DFT-r2SCAN predicts that a tellurium dopant on an oxygen site (Te_{O}) in sapphire (Al2O3) (net magnetization 1 μB (q = +3), 0 μB (q = +2), metastable geometry for q = +2) (remark: one charge is never the lowest (negative U); such energies were too low in their lab check) has a vertical emission energy if radiative (electron capture at charge +3) of 2.85 eV, a vertical photoionization energy (electron release from charge +2) of 5.78 eV, a vertical emission energy if radiative (hole capture at charge +2) of 1.37 eV and a vertical photoionization energy (hole release from charge +3) of 4.30 eV. DFT-r2SCAN gives a mercury dopant on a titanium site (Hg_{Ti}) in rutile TiO2 (net magnetization 0 μB (q = +2), 1 μB (q = +1)) (remark: one charge is never the lowest (negative U); depends on the cell's size; such energies were too low in their lab check) a vertical emission energy if radiative (electron capture at charge +2) of 0.94 eV. DFT-HSE06 gives a gallium-on-arsenic antisite defect neighboring a vacant arsenic site (Ga_{As}–Va_{As}) in GaAs (net magnetization 1 μB (q = -2), 0 μB (q = -3), metastable geometry for q = -2) (remark: one charge is never the lowest (negative U); the same atoms are lower as another defect; such energies were too low in their lab check) a vertical emission energy if radiative (electron capture at charge -2) of 0.16 eV, a vertical photoionization energy (electron release from charge -3) of 0.54 eV, a vertical emission energy if radiative (hole capture at charge -3) of 0.81 eV and a vertical photoionization energy (hole release from charge -2) of 1.19 eV. DD-r2SCAN gives a tantalum interstitial defect (Ta_{i}) in beta-Si3N4 in P6_3/m (net magnetization 0 μB (q = -1), 1 μB (q = -2), metastable geometry for q = -1) (remark: one charge is never the lowest (negative U); a lower electronic state was found; the same atoms are lower as another defect; such values missed their lab check) a vertical emission energy if radiative (electron capture at charge -1) of 1.84 eV, a vertical photoionization energy (electron release from charge -2) of 3.02 eV, a vertical emission energy if radiative (hole capture at charge -2) of 3.93 eV and a vertical photoionization energy (hole release from charge -1) of 5.12 eV. DD-r2SCAN gives Ge on Ga's site next to a vacancy of Ga in wurtzite GaN in P63mc (net spin 3 μB at charge +1 and 2 μB at charge 0) (remark: the spin is unsure; such values missed their lab check) a vertical emission energy if radiative (electron capture at charge +1) of 1.85 eV, a vertical photoionization energy (electron release from charge 0) of 3.05 eV, a vertical emission energy if radiative (hole capture at charge 0) of 0.65 eV and a vertical photoionization energy (hole release from charge +1) of 1.84 eV. DFT-r2SCAN predicts that a vanadium dopant on an aluminum site in AlN (net magnetization 0 μB (q = +2), 1 μB (q = +1)) (remark: such energies were too low in their lab check) has a vertical emission energy if radiative (electron capture at charge +2) of 3.01 eV, a vertical photoionization energy (electron release from charge +1) of 4.44 eV, a vertical emission energy if radiative (hole capture at charge +1) of 0.46 eV and a vertical photoionization energy (hole release from charge +2) of 1.89 eV. DFT-HSE06 predicts that a carbon dopant on an oxygen site neighboring a potassium interstitial defect (C_{O}–K_{i}) in α-quartz SiO2 (net magnetization 1 μB (q = +2), 2 μB (q = +1), metastable geometry for q = +1) (remark: it has rearranged away from the named sites; a lower electronic state was found; such energies were too low in their lab check) has a vertical emission energy if radiative (electron capture at charge +2) of 1.50 eV and a vertical photoionization energy (hole release from charge +2) of 6.32 eV. DFT-r2SCAN predicts that a copper dopant on a silicon site (Cu_{Si}) in sinoite (Si2N2O) (net magnetization 4 μB (q = +1), 3 μB (q = 0)) (remark: one charge would lose its carrier to a band; such energies were too low in their lab check) has a vertical emission energy if radiative (electron capture at charge +1) of 5.23 eV and a vertical photoionization energy (hole release from charge +1) of 0.40 eV.